Simulation summary

compound, symmetry, system, method, remark, isotropic hyperfine parameter A_iso of ¹⁴N [MHz], ¹⁴N anisotropic hyperfine constant b (A∥ = a + 2b) [MHz]
wurtzite AlN, "P6_3mc, hexagonal", "germanium on the aluminum site paired with lithium on the aluminum site, charge 0, spin 1/2, about Cs symmetry, nucleus: N with 4 Al at 1.89 to 1.91 Å, 2.88 Å from the atom with the most spin, mean of 2 alike", r²SCAN on HSE06 geometries, in a test radical the isotropic part was over 25% off the all-electron value, 4.32, 2.69